Simulation summary

Formula; Case; Method; Remark; Result
In-Ga-Zn oxide (amorphous, 5:1:3 metal atomic ratio); "O vacancy (charge +1; the missing O was bonded to 2 In, 1 Ga and 1 Zn; nearest metals Ga at 1.8 Å, Zn at 2.0 Å, In at 2.5 Å, In at 3.0 Å and Ga at 3.5 Å)"; DFT (r2SCAN); "not checked against measurements; a learned potential made the glass; this form is never the stable one in HSE06"; "standard deviation of the whole ESR pattern from In, Ga and H hyperfine splittings 52.3 mT; standard deviation of the whole ESR pattern from In, Ga and H hyperfine splittings (without the nucleus that adds most) 7.0 mT; participation ratio of the spin (as a share of a cell of about 170 atoms) 0.045"
a 2-atom Cu cluster on Ru(0001); lowest flat-lying form; r2SCAN+rVV10; -; "shortest Cu-Cu distance within the cluster 2.51 Å; shortest distance to a surface Ru atom 2.47 Å; net Bader charge on the cluster 0.09 e; net Hirshfeld spin moment on the cluster 0.0 μB; adhesion energy against the free cluster frozen in this shape (positive if bound) 5.56 eV"
Ir(111) with one fcc-bound O atom per four top-layer Ir atoms (2×2 periodicity); C atom (bonded to H, 2 C and Ru, and to Ir of the surface) of intact adsorbed RuCp2, adsorbed at an areal density of 0.98/nm²; r2SCAN ΔSCF on r2SCAN+rVV10 geometries; "its lab check passed, but had no case like this; partly dissociated, with a bond stretched by over 18%"; core-level C 1s binding energy (from the Fermi level, calibrated to one measured line) 284.98 eV
CH₃C(CH₂)CH₃(a) → CH₃C(CH)CH₃(a) + H(a) on the Rh(111) facet; -; optB88-vdW//rev-vdW-DF2; not checked against measurements; reaction energy (each species adsorbed separately) -0.06 eV
Si(001)-2×1 surface without adsorbates; "band of the wag of H bonded to Ge and Si (mixed with the torsion of GeH2 bonded to Ge; one mode per cell) at the reacting site after the step Ge2H6(g) → Ge2H5* + H* (at neighbouring atoms of two dimers in one row (bare Si and bare Si)), simulation cell of 2.4 nm²"; DFT (PBEsol); the product may have lower forms; harmonic wavenumber 718 cm-1
CH₃CH(CH₃)NCHCO* dissociation into CH₃CH(CH₃)NCH* and CO* on Ni(111); -; harmonic transition-state theory on r2SCAN+rVV10//rev-vdW-DF2; the same calculation in rev-vdW-DF2 missed its lab check on barriers; "log10 of the forward rate constant in s⁻¹ (200 °C) 9.2; log10 of the forward rate constant in s⁻¹ (300 °C) 9.9; log10 of the forward rate constant in s⁻¹ (400 °C) 10.5; log10 of the backward rate constant in s⁻¹ (300 °C, per site at unit coverages) 1.4"
8-layer stack of H-MoTe2 in AbA BcB CaC AbA BcB CaC AbA BcB stacking; site letters run upward through the stack, cations lowercase and anions uppercase; DFT-LDA; not checked against measurements; spacing between the facing atomic planes of layers 7 and 8 (from the bottom) 3.333 Å
amorphous SiO2 of low density; one Cl2 molecule, at one cell's lowest site, centred 3.65 Å from the nearest atom of the undisturbed glass, closest contact Cl to O 2.79 Å; PBE0-D3(BJ) on r2SCAN+rVV10 geometries; "not checked against measurements; the glass is a bond-switching model"; solution energy (from the free gas, negative if bound) -0.55 eV
gas-phase electron-impact dissociative ionization MoSF + e⁻ → F⁺ + MoS + 2e⁻; -; B2GP-PLYP-D3(BJ)//ωB97X-D3(BJ); not checked against measurements; thermochemical threshold energy at 0 K 23.10 eV
unsupported MgO(110) film (NaCl structure, Fm-3m, 7 cation layers); clean surface; HSE06 on r2SCAN+rVV10 geometries; "not checked against measurements; the k-mesh can miss a band edge"; "ionisation energy (mean of both faces) 5.49 eV; electron affinity (mean of both faces) 1.99 eV; calculated band gap (counting any surface states) 3.49 eV"
atomic oxygen on hydrogen-terminated germanium (110) with one hydrogen per top-layer germanium atom; areal density of adsorbates: 0.74 nm⁻²; r2SCAN+rVV10; "at best metastable, as a reacted form is lower in r2SCAN+rVV10; a bond of the surface opens"; "deformation energy of the surface 1.38 eV; interaction energy of the deformed adsorbate and surface -6.23 eV; nonlocal dispersion term of the adsorption energy -0.06 eV; zero-point energy change on adsorption 0.08 eV; highest harmonic wavenumber of the adsorbate 822 cm-1"
the gas-phase reaction Mo(PhMe)2 → Mo(PhMe) + PhMe; -; RPBE//PBE0-D3(BJ); not checked against measurements; reaction enthalpy at 298 K 270.2 kJ/mol
clean Si(001)-(2×1) with a single substitutional Sn in the top layer, at the nearest equivalent site not directly bonded to the reaction site; reaction SiH2Cl2(g) → SiHCl2* + H* (dissociative adsorption) at the two atoms of one dimer (bare Si and bare Si), surface supercell of 2.36 nm²; rev-vdW-DF2//r2SCAN+rVV10; r2SCAN+rVV10 missed its lab check on barriers; "activation barrier (from the adsorbed state) 0.37 eV; transition-state energy (relative to the separated reactants) -0.15 eV; reverse barrier 2.00 eV; overall barrier (largest rise from any state to a later one) 0.37 eV"
Σ37 (743)[-111] symmetric tilt grain boundary in CsCl-type RuAl; -; RPBE; "not checked against measurements; may depend on the cell's size"; work of separation 3.50 J/m²
amorphous Si₂N₂O slab bearing NH₂ (1.7 nm⁻²), OH (3.4 nm⁻²) and NH (3.4 nm⁻²); (tert-butyl)phosphine adsorbed, supercell area 1.18 nm², p_gas = 10 Pa; transition-state theory on ωB97M-V//r2SCAN+rVV10; "not checked against measurements; one patch of a glass that a learned potential made; the slab has a lower form"; log10 of the equilibrium fractional coverage by the intact molecule, ignoring reactions (250 °C) -7.3
hydroxylated hexagonal La₂O₃(0001) (10.0 OH/nm²); inhibitor layer of butanethiol (bound by BuSH + OH* → C4H9S* + H2O), supercell area of 1.20 nm²; HSE06-D3(BJ)//r2SCAN+rVV10; "r2SCAN+rVV10 missed its lab check on layers' densities and losses; the slab has a lower form"; "reaction energy per added molecule (from 0 to 0.8 per nm²) -0.83 eV; reaction energy per added molecule (from 0.8 to 1.7 per nm²) -0.58 eV; reaction energy per added molecule (from 1.7 to 2.5 per nm²) -0.50 eV; reaction energy per added molecule (from 2.5 to 3.3 per nm²) -0.48 eV; reaction energy per added molecule (from 3.3 to 4.2 per nm²) -0.26 eV; reaction energy per added molecule (from 4.2 to 5 per nm²) -0.12 eV"